Simulation summary

the surface reaction hfac(ads) + NH3(ads) → Hhfac(ads) + NH2(ads) on Rh(100) (Hhfac: hexafluoroacetylacetone (enol), hfac: hexafluoroacetylacetonate) was studied in RPBE//rev-vdW-DF2 (remark: a lower minimum lies just before the saddle), where its ETS − EIS, with the reactants adsorbed separately as the initial state equals 0.88 eV.